GePt$_2$Sc (space group Cmcm)
functional: GGA-PBEsol
formation energy: -1.0 eV/atom

C$_6$HfSi$_2$Ti$_3$ (space group P3m1)
functional: r²SCAN
formation energy: -0.3 eV/atom

Ca$_2$O$_4$Ta (space group I4/mmm)
functional: MACE-MPA-0 (machine-learned potential)
formation energy: -2.9 eV/atom

CoCuNi (space group P3m1)
functional: RPA@PBEsol
remark: doubtful: it includes the strain energy of another functional's geometry
formation energy: 0.0 eV/atom

Co$_4$NbRu$_5$ (space group P4/mmm)
functional: r²SCAN
remark: doubtful: it includes the strain energy of another functional's geometry
formation energy: 0.2 eV/atom

AgHfMgNb (space group P4mm)
functional: HSE06
remark: doubtful: it includes the strain energy of another functional's geometry
formation energy: 0.0 eV/atom

Pd7AgCuSn3 (space group Imm2)
functional: HSE06
formation energy: -0.5 eV/atom

Sr2NaO2I (space group R-3m)
functional: SevenNet-l3i5 (machine-learned potential)
formation energy: -2.1 eV/atom

Mo$_6$NbTi (space group P4/mmm)
functional: rMS-RPBEl
remark: doubtful: it includes the strain energy of another functional's geometry
formation energy: -0.1 eV/atom

LaAgAuGa2 (space group P4/nmm)
functional: r²SCAN
formation energy: -0.6 eV/atom

Mg$_3$Pt$_2$ (space group P-3m1)
functional: r²SCAN+SOC
formation energy: -0.7 eV/atom

Ge$_4$Ni$_7$Ru (space group P-3m1)
functional: SevenNet-0 (machine-learned potential)
formation energy: -0.3 eV/atom